Simulation summary

| Compound | Space group | System | Method | Remark | Result |
|---|---|---|---|---|---|
| MoSeTe | Pm | (001) plane strained biaxially by -1.5% | rev-vdW-DF2 | - | cell volume per atom 23.1 Å³/atom |
| Rh3Al4 | R-3m | - | DFT-r2SCAN | - | cell volume per atom 14.6 Å³/atom |
| Cd2Pb4Se3S3 | P1 | - | WC | - | computed minimum direct band gap 1.255 eV |
| VAu3 | I4/mmm | - | MACE-MPA-0 (machine-learned potential) | not the ground state | Hill shear modulus 37.53 GPa; Hill Young's modulus EH 103.2 GPa; single-crystal elastic constant C11 167.7 GPa; single-crystal elastic constant C12 112.1 GPa; single-crystal elastic constant C13 126.2 GPa; single-crystal elastic constant C33 169.6 GPa |